Calculations on a Ta_{i} center in alpha-bismuth(III) telluride with G0W0@r2SCAN + r2SCAN+rVV10 relaxation energies (remark: a lower state may be missing; spin-orbit coupling matters here, and is left out; less sure for a partly filled d or f shell; a charge may not be stable; an unsure finite-size correction; not converged with the cell's size; not checked against measurements) yield a (4+/5+) charge transition level above the VBM of 0.24 eV. Calculations on P_{Si}–Va_{Si} in 4H-silicon carbide (P6_3mc) (hexagonal and quasi-cubic Si sites, net spin 3 μB at charge 0 and 2 μB at charge -1, metastable configuration at charge 0) with HISS (remark: this method missed its lab check) yield a (-/0) charge transition level above the VBM of 2.09 eV and a (-/0) charge transition level below the CBM of 1.59 eV. Calculations on a Ru_{i} center in alpha-quartz germanium oxide (P3_121) with DD-RSH-CAM (remark: a lower state may be missing; less sure for a partly filled d or f shell; an unsure finite-size correction; the carriers may be the host's own; a charge may not be stable; the host's gap may be too wide; this method missed its lab check) yield a (4+/5+) charge transition level above the VBM of 0.63 eV. With DFT (r2SCAN), we obtain for Sb on N's site in wurtzite AlN (P63mc) (net spin 3 μB at charge +3 and 2 μB at charge +2) (remark: the spin is unsure; this method missed its lab check) a (2+/3+) charge transition level above the VBM of 0.39 eV and a (2+/3+) charge transition level below the CBM of 4.51 eV. With hybrid DFT (HSE06), we obtain for a-In2O3 with interstitial O (site whose q = 0 relaxed structure is a peroxide, In–O distances 2.21 and 2.42 Å to one O and 2.25, 2.32 and 2.56 Å to its partner) (remark: a learned potential made the glass; not checked against measurements, and a related check on crystals missed; one site in one model) a (2-/0) charge transition level above the VBM of 1.04 eV. Calculations on an Au_{i} center in β-gallia with DD-RSH-CAM (remark: a lower state may be missing; spin-orbit coupling matters here, and is left out; less sure for a partly filled d or f shell; the host's gap may be too wide; this method missed its lab check) yield a (-/+) charge transition level above the VBM of 5.53 eV and a (-/+) charge transition level below the CBM of 0.20 eV. With DD-RSH-CAM, we obtain for a Li_{Mo} center in alpha-molybdenum ditelluride a (-/0) charge transition level above the VBM of 0.29 eV and a (-/0) charge transition level below the CBM of 0.85 eV. Calculations on an I_{Te} center in cadmium telluride (CdTe) with HSE06 + a hydrogenic model with r2SCAN's band mass (remark: spin-orbit coupling matters here, and is left out; this method missed its lab check) yield a (0/+) charge transition level above the VBM of 1.56 eV and a (0/+) charge transition level below the CBM of 0.01 eV. When CdTe (F-43m) is measured, the defect level below the conduction band is 14.8 meV, or 0.0148 eV (for I, donor, Te site, Hall effect). Calculations on Re on Zn's site in zinc-blende ZnSe (F-43m) with DD-RSH-CAM (remark: spin-orbit coupling matters here, and is left out; less sure for a partly filled d or f shell; a charge may not be stable) yield a (2+/3+) charge transition level above the VBM of 0.21 eV and a (2+/3+) charge transition level below the CBM of 2.87 eV. Calculations on a Rh_{Ga} center in luzonite Ga3AlAs4 (P-43m) (ordered alloy) with DD-RSH-CAM (remark: less sure for a partly filled d or f shell; a charge may not be stable) yield a (+/2+) charge transition level above the VBM of 0.05 eV, a (+/2+) charge transition level below the CBM of 1.84 eV, a (2-/-) charge transition level above the VBM of 1.74 eV and a (2-/-) charge transition level below the CBM of 0.16 eV. With hybrid DFT (HSE06), we obtain for a Ta_{Si} center in silicon carbodiimide nitride (Si2CN4) (Aea2) (remark: spin-orbit coupling matters here, and is left out; less sure for a partly filled d or f shell; a charge may not be stable; the host's gap may be too narrow; this method missed its lab check) a (-/0) charge transition level above the VBM of 4.24 eV and a (-/0) charge transition level below the CBM of 1.54 eV. Calculations on an Ir_{Al} center in InAl3P4 (P-43m) (ordered alloy) with DD-RSH-CAM (remark: spin-orbit coupling matters here, and is left out; less sure for a partly filled d or f shell; a charge may not be stable) yield a (2-/-) charge transition level above the VBM of 2.27 eV and a (2-/-) charge transition level below the CBM of 0.28 eV. With DFT (r2SCAN), we obtain for Ga on Zr's site next to N on O's site in monoclinic ZrO2 (P21/c) (in its lowest form at each charge) (remark: not checked against measurements) a (3+/4+) charge transition level above the VBM of 0.16 eV, a pressure coefficient of the (+4/+3) charge transition level with respect to the valence band edge of -7 meV/GPa and a shift per unit pressure of the (+4/+3) trap depth measured from the conduction band edge, EC − ET of 8 meV/GPa. Calculations on a C_{O} center in rutile stannic oxide (μ_tot(q = +3) = 1 μB, μ_tot(q = +2) = 0 μB) with hybrid DFT (HSE06) (remark: it has rearranged away from the named sites; the same atoms are lower as another defect) yield a (2+/3+) charge transition level above the VBM of 2.08 eV and a (2+/3+) charge transition level below the CBM of 0.78 eV. With DFT (r2SCAN), we obtain for S_{O}–S_{O} in monoclinic hafnium dioxide (lowest-energy configuration for each charge state) (remark: not checked against measurements) a (0/2+) charge transition level above the VBM of 1.72 eV, a pressure coefficient of the (+2/0) charge transition level with respect to the valence band edge of -1 meV/GPa and a shift per unit pressure of the (+2/0) trap depth measured from the conduction band edge, EC − ET of 6 meV/GPa. Calculations on Ca_{Al}–N_{O} in alpha-aluminium oxide (R-3c) (lowest-energy configuration for each charge state) with DFT (r2SCAN) (remark: its two charges lie on unlike sites or axes; not checked against measurements) yield a (-/0) charge transition level above the VBM of 1.34 eV, a pressure coefficient of the (0/-1) charge transition level with respect to the valence band edge of 2 meV/GPa and a shift per unit pressure of the (0/-1) trap depth measured from the conduction band edge, EC − ET of 47 meV/GPa.